Crystal & Case & Method & Remark & Result \\
\hline
tetragonal (P42/nmc) ZrO₂:Ga with Ga at a cation-site fraction of 6.25% and compensating V_O at an O-site fraction of 1.56% & epitaxial constraint: polar phase (001), biaxial strain 0%, orientation of lowest energy for this phase, 1 SQS, Zr₃₀Ga₂O₆₃ & DFT-LDA & the same calculation in r2SCAN+rVV10 missed its lab check & εr^S (static, mean) 38.8; static permittivity normal to the film at fixed strain, with its fourfold axis in the film's plane 47.8; lowest principal low-frequency permittivity at constant strain, electronic plus ionic 20.0; middle eigenvalue of the static dielectric tensor at fixed strain 47.8; maximum principal static dielectric constant, strain-clamped 48.5 \\
SrZrO₃ perovskite & film with -3% equibiaxial strain in the (001) plane, P21/m symmetry, axes apc ≤ bpc, monodomain, cell fully clamped, 0 K & r²SCAN+rVV10 with PBEsol's Born charges and ε∞ & not checked against measurements & directionally averaged static relative permittivity εr 37.0; out-of-plane static dielectric constant 54.7; static κ along the a axis 27.3; static permittivity εb 28.9; static relative permittivity along the c axis 54.7 \\
rock-salt MgO & (111) film at -2% biaxial strain, space group R-3m, pseudocubic axes a ≤ b ≤ c, single domain at 0 K and fixed strain & DFT-LDA & not checked against measurements; r2SCAN+rVV10 misses the rise in permittivity seen in real (Be,Mg)O films & directionally averaged static relative permittivity εr 8.63; out-of-plane static dielectric constant 8.65; static κ along the a axis 8.63; static permittivity εb 8.63; static relative permittivity along the c axis 8.63 \\
tetragonal HfO₂ in P42/nmc with Ce on 12.5% of cation sites, dopants filling adjacent cation planes in sequence, normal to c of the polar phase & Hf₂₈Ce₄O₆₄ supercell, cell shape and volume relaxed to zero stress & GGA-PBEsol & the same calculation in r2SCAN+rVV10 missed its lab check; the tetragonal cell is distorted, and is tetragonal only on average & εr^S (static, mean) 30.9; lowest principal low-frequency permittivity at constant strain, electronic plus ionic 27.3; middle eigenvalue of the static dielectric tensor at fixed strain 32.3; maximum principal static dielectric constant, strain-clamped 33.1 \\